{"compound": "amorphous oxide of In and Zn in the atomic ratio 1:5", "system": "O atom (bonded to 1 In and 3 Zn; 3.51 Å from the defect) at an O vacancy (charge +2; the missing O was bonded to 4 Zn; nearest metals Zn at 1.9 Å, Zn at 1.9 Å, Zn at 2.1 Å, Zn at 2.3 Å and Zn at 3.4 Å)", "method": "HSE06 on r²SCAN geometries", "remark": "such values missed their lab check; a learned potential made the glass; includes a lasting rearrangement of the glass", "quadrupole coupling C_Q of ¹⁷O [MHz]": -3.39}
{"compound": "Si diffusion along the Σ11 (332)[1-10] symmetric tilt grain boundary in bcc Mo", "method": "RPBE", "remark": "the same calculation in r2SCAN missed its lab check", "segregation energy from its most stable site in bulk Mo (negative if bound) [eV]": -0.57}
{"compound": "(2×1) Si(100) with Br on every dimer atom, one each", "system": "etch step (*Si)2(*SiBr)SiBr + Cl(g) → (*Si)2SiBrCl + *SiBr• (Cl• breaking the Si-Si dimer bond), 1.18 nm² cell", "method": "r²SCAN+rVV10", "remark": "this method missed its lab check on barriers; a barrierless path may exist; semilocal DFT tends to lower or remove radicals' barriers", "activation barrier (from the adsorbed state) [eV]": 0.38, "reverse barrier (from an intermediate) [eV]": 1.09}
{"compound": "NbC", "space_group": "Fm-3m", "system": "in tension along [110], other stresses relaxed", "method": "DFT (r2SCAN)", "remark": "past the first instability in r2SCAN", "true tensile stress (at 40% tensile strain) [GPa]": 59.7, "true tensile stress (at 42.5% tensile strain) [GPa]": 59.3, "true tensile stress (at 45% tensile strain) [GPa]": 58.5}
{"compound": "AlN(10-10) surface with each top-layer Al capped by one OH and each top-layer N by one H", "system": "band of the O-H stretch of hydrogen-bonded OH bonded to Al (one mode per cell) at the reacting site after the step O-H* + SiMe3(NMe2) → O-SiMe3* + HNMe2, 0.9 nm² cell", "method": "rev-vdW-DF2", "remark": "the product may have lower forms", "mean length of the stretching bonds [Å]": 0.979}
{"compound": "hydroxylated rutile SnO2(110), with 4.7 terminal OH and 4.7 bridging OH per nm²", "system": "reaction O-GaEt2* + H2O → O-GaEt(OH)* + C2H6 (co-reactant's ligand exchange; following O-H* + GaEt3 → O-GaEt2* + C2H6; the grafted Ga is bonded to one O and one OH of the surface), 1.29 nm² cell", "method": "rev-vdW-DF2//r²SCAN+rVV10", "remark": "not checked against measurements; sensitive to the slab's thickness", "adsorption energy before reaction (negative if bound) [eV]": -0.71, "reaction energy (from the separated reactants to the separated products) [eV]": -1.17, "reaction energy (from the separated reactants to the separated products, at the best site found) [eV]": -1.32, "reaction energy (from the separated reactants to the adsorbed products, before desorption) [eV]": -1.37, "desorption energy of the gaseous product [eV]": 0.19}
{"compound": "unterminated rutile TiO2(110)", "system": "recoil ejection of Ti from the surface, kick along the outward normal to the Ti atom, which has 5 Ti-O bonds to the surface and lies 1.44 Å below the highest atom, 1.15 nm² cell at 0 K", "method": "RPBE on r²SCAN geometries", "remark": "not checked against measurements; the free atom's calculated spin isn't the real one's", "frozen-atom removal energy (to take neutral Ti far away with every atom frozen) [eV]": 19.14}
{"compound": "cubic SiC (3C, F-43m) with 3.12% of the silicon atoms replaced by manganese (1.5×10²¹ cm⁻³)", "system": "periodic array of neutral dopants, at the undoped r2SCAN lattice, no spin-orbit coupling", "method": "HSE06 on r²SCAN geometries", "remark": "not checked against measurements", "magnetic moment per dopant [μB]": 3, "magnetic moment on Mn [μB]": 3.34, "magnetic moment on Mn's neighbors [μB]": -0.44}
{"compound": "HfO2 on Si(110) with an interfacial SiO2 layer", "system": "O atom (bonded to 2 Si at 1.62 to 1.63 Å with an angle of 132°; 2.6 Å from the defect's centre; 2.2 Å into the amorphous SiO2 from the SiO2/HfO2 interface nearest the channel's upper face) at an O vacancy (charge 0; 1.0 Å into the amorphous SiO2 from the SiO2/HfO2 interface nearest the channel's upper face) in a stack", "method": "hybrid DFT (HSE06)", "remark": "one small model of the interface", "intrinsic-atomic-orbital (IAO) charge of O (ground state) [e]": -0.90}
{"compound": "HfZrO4", "space_group": "Cmmm", "system": "Ag on Hf's site, with the pure elements as reservoirs", "method": "rev-vdW-DF2 with HSE06 band edges", "remark": "not checked against measurements", "formation energy with Fermi level in mid gap [eV]": 10.29, "most stable charge with Fermi level in mid gap [e]": -3}
{"compound": "wurtzite Al0.75Sc0.25N with Si on 6.25% of the cation sites and compensating vacancies on 2.08% of the cation sites", "system": "(0001) film at +1% biaxial strain, one quasi-random Al32Sc12Si3N48 cell, uniform polarization reversal through the layered hexagonal structure", "method": "DFT (LDA)", "remark": "not checked against measurements", "switching barrier [meV per formula unit]": 182.2, "energy of the reversed state relative to the start, with the dopants left in place [meV per formula unit]": -0.8, "spontaneous polarization (half the charge switched along c) [μC/cm²]": 110.0}
{"compound": "amorphous In-Ga-Zn oxide (In:Ga:Zn = 2:1:2)", "system": "In atom (bonded to 5 O; 3.67 Å from the defect) at interstitial H (charge +1; as a hydroxyl; nearest metals Zn at 2.5 Å, Zn at 2.5 Å, Ga at 2.5 Å, In at 2.7 Å and In at 3.2 Å)", "method": "HSE06 on r²SCAN geometries", "remark": "such values missed their lab check, which had only other elements; a learned potential made the glass", "quadrupole coupling C_Q of ¹¹⁵In [MHz]": 152}
{"compound": "wurtzite GaN", "system": "Be–Ca complex (Be_Ga–Ca_Ga), net spin 0 μB at charge 0 and 1 μB at charge -1", "method": "hybrid DFT (HSE06)", "remark": "from an extrapolated curve; such values missed their lab check", "relaxation energy (charge 0, from the geometry of charge -1) [eV]": 1.53, "relaxation energy (charge -1, from the geometry of charge 0) [eV]": 3.49}
{"compound": "InGaZnO4", "space_group": "P2/m", "system": "W–vacancy complex (W_In–V_Zn), Ga and Zn ordered in rows, charge 0, spin 1/2, on the In site with 6 O at a mean 2.19 Å, about C1 symmetry, nucleus: O with 1 Ga at 1.92 Å, 2 In at 2.16 to 2.19 Å and 1 W at 2.60 Å, 2.6 Å from the atom with the most spin", "method": "PBEsol on HSE06 geometries", "remark": "sensitive to the k-mesh; rough, as it's sensitive to the k-mesh", "isotropic ¹⁷O hyperfine coupling a [MHz]": -16.6, "axial ¹⁷O hyperfine coupling b (A∥ = a + 2b) [MHz]": -1.38}
{"compound": "amorphous Al2O3 capped with amorphous HfO2", "system": "Hf atom (bonded to 7 O at 1.99 to 2.50 Å; 2.9 Å from the defect's centre; 1.0 Å into the amorphous HfO2 from the interface) at interstitial H (charge +1; 0.6 Å into the amorphous HfO2 from the interface) in a stack", "method": "hybrid DFT (HSE06)", "remark": "one small model of the interface; includes a wider rearrangement of the stack", "intrinsic-atomic-orbital (IAO) charge of Hf (ground state) [e]": 1.59}
{"compound": "GeO2 layer on the (001) surface of germanium", "system": "Ge atom (bonded to 4 Ge at 2.43 to 2.48 Å; 3.3 Å from the defect's centre; 5.0 Å into the Ge from the interface) at interstitial H (charge +1; 7.3 Å into the Ge from the interface) in a stack", "method": "PBEsol ΔSCF on HSE06 geometries", "remark": "atoms' shifts narrowly missed their lab check; one small model of the interface", "core-level Ge 2p binding-energy shift (relative to the same atom without the defect) [eV]": 0.29, "initial-state part of the Ge 2p shift (relative to the same atom without the defect) [eV]": 0.30, "final-state (screening) part of the Ge 2p shift (relative to the same atom without the defect) [eV]": -0.01}
{"compound": "rock salt GaN with Li on 12.5% of the cation sites and Ta on 12.5% of the cation sites", "system": "stress-free, one quasi-random Ga36Li6Ta6N48 cell", "method": "HSE06 on r²SCAN+rVV10 geometries", "remark": "the same calculation in r2SCAN+rVV10 missed its lab check", "energy relative to the wurtzite phase [meV per formula unit]": 422.0}
{"compound": "Mn4 cluster adsorbed on monolayer MoTe2", "system": "lowest form found, unreacted with the surface", "method": "rev-vdW-DF2", "remark": "the same calculation in r2SCAN+rVV10 missed its lab check; rests on an intact structure that is metastable against reacting with the surface", "binding energy per atom against free atoms (positive if bound) [eV]": 1.62}
{"compound": "ZrSiO4", "space_group": "I41/amd", "system": "Y–Y complex (Y_Zr–Y_Zr), charge -1, spin 1/2, about Cs symmetry, nucleus: O with 1 Si at 1.61 Å, 1 Y at 2.23 Å and 1 Zr at 2.23 Å, 2.97 Å from the atom with the most spin, mean of 2 alike", "method": "DD-PBE0 on HSE06 geometries", "isotropic ¹⁷O hyperfine coupling a [MHz]": -3.56, "axial ¹⁷O hyperfine coupling b (A∥ = a + 2b) [MHz]": -4.00, "net spin on the atom (in its Voronoi cell) [electrons]": 0.021}
{"compound": "a single Mg adatom on Rh(110)", "method": "r²SCAN+rVV10", "remark": "this method missed its lab check on metal adatoms; the slab's magnetism may be an artefact", "adsorption energy from the free atom (negative if bound) [eV]": -3.191}
{"compound": "Ni2Si", "space_group": "Pnma", "system": "vacancy-mediated Na diffusion, on Ni's site, paired with a vacancy of Ni, axes b < a < c", "method": "DFT (r2SCAN)", "Bader charge of Na (at the transition state) [e]": 0.74, "magnetic moment of Na (at the transition state) [μB]": 0, "relaxation volume (at the transition state) [Å³]": 7.6, "shortest Na-Si distance (at the transition state) [Å]": 2.53, "shortest Na-Ni distance (at the transition state) [Å]": 2.54}
{"compound": "Ti5Si3", "space_group": "P63/mcm", "system": "vacancy-mediated La diffusion, on Ti's site, paired with a vacancy of Ti", "method": "RPBE on r²SCAN geometries", "remark": "not checked against measurements", "solute-vacancy binding energy (positive if they attract) [eV]": 0.42}
{"compound": "reaction Ni(CH2CHCH2)(Cp)* → Ni(Cp)* + CH2CHCH2* on Si-terminated NiSi2(111) precovered with 2.6 N(CH3)2 per nm²", "system": "1.15 nm² cell", "method": "harmonic transition-state theory on optB88-vdW//rev-vdW-DF2", "remark": "the same calculation in rev-vdW-DF2 missed its lab check on clean surfaces' barriers; may be too fast, as any rise to the separated fragments isn't counted", "log10 of the forward rate constant in s⁻¹ (200 °C)": 10.9, "log10 of the forward rate constant in s⁻¹ (300 °C)": 11.4, "log10 of the forward rate constant in s⁻¹ (400 °C)": 11.8, "log10 of the reaction probability per collision from the gas (300 °C, if the layer doesn't block it)": 0.0}
{"compound": "pristine (110) facet of Ta", "system": "ordered monolayer of the sulfonic acid C12H26O3S (R-SO3H → RSO3* + ½ H2, R = dodecyl)", "method": "BEEF-vdW on rev-vdW-DF2 geometries", "remark": "not checked against measurements; a small difference, which magnifies errors", "reaction energy per added molecule (on going from 3.72 to 4.35 per nm², negative if favourable) [eV]": -3.1, "reaction energy per added molecule (on going from 4.35 to 5.21 per nm², negative if favourable) [eV]": -1.2}